According to DFT (r2SCAN), TaRu5 (P4/mmm) (at the lattice parameters of TaCu5) has a ρ × λ parallel to the c axis of 9.729 10⁻¹⁶ Ω m².